splitting of CH3C(O)2CC(CH)O* into co-products CH3C(O)O* and CHC(C)O* on the (10-15) face of ruthenium by RPBE//rev-vdW-DF2 -> ETS − EIS, with the adsorbed reactant as initial state 0.66 eV